V₆Na₃N₁₁ (P4bm) was studied in r2SCAN, where its mean atomic volume equals 14 Å³/atom.

Within PBE, CuCaO₂ (P4/mmm) is found to have an elastic Debye temperature θD of 527.5 K.

Within PBE, BaNCTeCl (P2₁/m) (+2.4% biaxial strain in (100), no Poisson relaxation) is found to have a theoretical min. direct gap of 2.883 eV.

Within WC, SnAl₂Zr (Pmm2) (+2% strain along [100], no Poisson relaxation) (remark: doubtful) is found to have an average electron speed at the Fermi level of 4.700 10⁵ m/s.